Calculated properties

Crystal; Space group; Case; Theory; Remark; Average nearest-neighbour interatomic distance [angstrom]; Film thickness t from the outermost nuclear positions [angstrom]; min. internuclear distance [angstrom]
monoclinic BiMnCuSe3 (100); P21/m; 15.1 Å film; DFT-HSE06; not the ground state; 2.578; 14.91; 2.435